[MACE-MPA-0 (machine-learned potential)] Pb4STeSe2 (space group P4/mmm): atomic volume = 31.0 A^3/atom
[PBEsol] TaNb3Ru5Co (space group Cm): DOS within ~0.4 eV of EF = 0.658 states/eV per atom, alloy formation enthalpy from the C2/m parent compounds Nb4Ru5Co and Ta4Ru5Co = -2.339 meV per atom
[r2SCAN+D4] Ag3Cu (space group P-6m2), (11-20)-oriented surface, 8.4 Å thick layer: surface formation energy = 1.27 J/m^2
[SG4] MAX-phase Zr2InN, aluminum incorporated on the indium sublattice (AlIn), 1 out of 8: DOS within ~0.4 eV of EF = 0.397 states/eV per atom